compound & symmetry & case & functional & result \\
\hline
cubic MgTe & F$\bar{4}$3m & - & PET-OMat-S (machine-learned potential) & shear modulus (VRH average) 8.59 GPa; VRH Young's modulus 23.51 GPa; elastic modulus C$_{11}$ 36.08 GPa; elastic modulus C$_{12}$ 26.84 GPa; elastic modulus C$_{44}$ 12.99 GPa; Voigt-Reuss-Hill Poisson ratio ν$_{VRH}$ 0.369 \\
monoclinic PdTiSi$_{2}$ & P2$_{1}$/m & at 3 GPa & DFT-PBEsol & a-axis lattice constant 4.847 Å; b-axis length 3.508 Å; cell parameter along the c axis 6.786 Å; volumetric mass density 6.067 g cm⁻³; mean distance to the closest neighbouring atom 2.407 Å; shortest Ti–neighbor distance in the first coordination shell 2.538 Å \\